| crystal | symmetry | case | method | remark | result |
|---|---|---|---|---|---|
| PZT 50/50 | R3m, no. 160 | hafnium-on-titanium substitution | HSE | this charge state isn't settled | distance from the Hf atom to its nearest neighbour, O (charge +2) 1.97 Å; displacement of the Hf atom from the lattice site (charge +2) 0.05 Å |
| ZrHBr3 adsorbed on the ZrAl3(110) surface, D0₂₃ structure, Al-terminated | - | - | rev-vdW-DF2 | this method missed its lab check | formation energy (against Zr(s), HBr(g) and H2(g)) -6.61 eV |
| a-InZnO (In:Zn = 1:3) | - | Zn atom (bonded to 4 O; 3.52 Å from the defect) at an O vacancy (charge +2; the missing O was bonded to 1 In and 3 Zn; nearest metals Zn at 2.1 Å, Zn at 2.1 Å, In at 2.5 Å, Zn at 2.8 Å and In at 3.3 Å) | LAK on r²SCAN geometries | such values missed their lab check; a learned potential made the glass | quadrupole coupling C_Q of ⁶⁷Zn -17.2 MHz |
| a-GaZnO (Ga:Zn = 1:5) | - | Zn atom (neighbours O at 1.89, 1.94, 1.97 and 2.22 Å; nearest metal Zn at 2.92 Å; 6.52 Å from the defect) at an O vacancy holding one H (charge 0; as H on metal; the missing O was bonded to 2 Ga and 1 Zn; nearest metals Ga at 1.7 Å, Zn at 2.0 Å, Ga at 2.9 Å, Zn at 3.0 Å and Zn at 3.3 Å) | r²SCAN | not checked against measurements; a learned potential made the glass; it may ionize in a larger cell; the isotropic part lacks core polarization; this form is never the stable one in HSE06 | isotropic ⁶⁷Zn hyperfine coupling 17.8 MHz; principal ⁶⁷Zn hyperfine value (smallest in size) 17.1 MHz; principal ⁶⁷Zn hyperfine value (middle in size) 17.6 MHz; principal ⁶⁷Zn hyperfine value (largest in size) 18.6 MHz |
| monoclinic HfO2 | P21/c | Ti on Hf's site next to a vacancy of O, on the O site with 3 Hf neighbours at a mean 2.08 Å, net spin 1 μB at charge +1 and 2 μB at charge 0 | r²SCAN | the spin is unsure | mass-weighted displacement ΔQ between the charge states (+1/0) 2.19 amu^½ Å; largest displacement of an atom between the charge states (+1/0) 0.14 Å |
| the reactant complex of the gas-phase abstraction SiH(N(CH3)2)3 + Cl → SiH(N(CH2)(CH3))(N(CH3)2)2 + HCl | - | doublet | r²SCAN-D4//ωB97X-D3(BJ) | not checked against measurements | enthalpy at 298 K relative to the separated reactants -112.2 kJ/mol |
| amorphous InGaZnO4 with 6.9 OH per nm² | - | band of the O-H stretch of hydrogen-bonded OH bonded to Al and In (one mode per cell) at the reacting site before the step O-AlCl2* + H2O → O-AlCl(OH)* + HCl (earlier: AlCl3 monomer binds at O-H and loses Cl as HCl), 1.2 nm² cell | rev-vdW-DF2 | one small patch, and a learned potential made the glass | mean length of the stretching bonds 1.012 Å |
| a-GaZnO (Ga:Zn = 5:1) | - | Zn atom (bonded to 4 O; 3.21 Å from the defect) at interstitial H (charge -1; as a hydroxyl; nearest metals Ga at 2.3 Å, Ga at 2.4 Å, Ga at 2.4 Å, Zn at 2.7 Å and Ga at 3.1 Å) | LAK on r²SCAN geometries | such values missed their lab check; a learned potential made the glass; metals trap two of the electrons; includes a lasting rearrangement of the glass | quadrupole coupling C_Q of ⁶⁷Zn -20.6 MHz |